First-principles data

- ReNa2Cl6 (space group R-3, #148): optB86b-vdW (remark: not the ground state) net magnetization 0.33 μ_B/atom
- LiGaZr2O6 (space group P4/mmm, #123): SevenNet-0 (machine-learned potential) softest optical mode frequency at q = 0 (negative if unstable) -266.3 cm^-1
- InPbSi (space group P63/mmc, #194), under 1 GPa pressure: SCAN atomic volume 23.8 Å^3/atom
- Ba2TiTaO6 (space group P4/mmm), -1% biaxial strain in the (100) plane: PET-OMat-S (machine-learned potential) atomic volume 13.5 Å^3/atom
- Ga3AlP4 (space group P3m1), +2% uniaxial strain along [0001], other dimensions held: DFT (LDA) calculated E_g^dir 1.479 eV
- Zr6GaSn (space group P-6m2), -3% biaxial strain in the (0001) plane: PET-OMat-S (machine-learned potential) strain energy 25.65 meV atom⁻¹, average in-plane normal stress (+ tensile, − compressive) -6.809 GPa
- Cs2AgYCl6 (space group Fm-3m, #225), ε_[001] = +4.5%, uniaxial: PET-MAD-S 1.6 (machine-learned potential) atomic volume 31.6 Å^3/atom
- Sr2PbHfO6 (space group Pmm2): HSE06@PBE calculated E_g^dir 2.452 eV
- FeNiB2 (space group Pmc21, #26), ε_[010] = +1.6%, uniaxial: DFT-PBEsol (remark: doubtful) DOS near E_F (about ±0.2 eV) 0.231 states/eV per atom
- Co4HfZrSi4 (space group C2/m, #12), (010) plane strained biaxially by +1%: DFT-r2SCAN largest Zr–ligand distance in the first coordination shell 3.075 Å, out-of-plane strain normal to (010) -0.738 %
- Cs4PbSnSe6 (space group Cm, #8), (001) plane strained biaxially by +3%: HSE06@PBE calculated bandgap energy 1.92 eV
- Ti2CoCu (space group Pm, #6): DFT-PBE DOS near E_F (about ±0.2 eV) 0.935 states/eV per atom, avg. Fermi velocity v_F 2.323 10⁵ m/s